Calculated properties

dried amorphous SiO2, with strained, exposed Si and 1.4 free OH per nm², reaction HfCp(NMe2)3 → Hf(C5H5)(NMe2)2* + NMe2* (opening one of the surface's Si-O bonds; HfCp(NMe2)3 = (cyclopentadienyl)tris(dimethylamido)hafnium), 1.45 nm² cell, gas at 10 Pa by transition-state theory on optB88-vdW//r2SCAN+rVV10 (remark: r2SCAN+rVV10 missed its lab check on sticking probabilities; a lower path may exist; an unconfirmed saddle; one patch of a glass that a learned potential made; the adsorbed molecule has a nearly broken bond; the slab has a lower form; with estimated vibrations) => log10 of the net rate per site in s⁻¹, ignoring competing reactions (150 °C) 2.6, log10 of the net rate per site in s⁻¹, ignoring competing reactions (250 °C) 4.1, log10 of the net rate per site in s⁻¹, ignoring competing reactions (350 °C) 4.0, log10 of the net rate per site in s⁻¹, ignoring competing reactions (450 °C) 4.0
bare wurtzite ZnO(10-10), ordered monolayer of the thiol C8H18S (R-SH → RS* + H*, R = octyl, H* on a surface anion), coverage 4.47 molecules nm⁻², 3 per surface cell by rev-vdW-DF2 (remark: this kind of calculation missed its lab check; such changes were mostly too negative) => change in work function on coating (the step in the vacuum level, with no band bending) -0.69 eV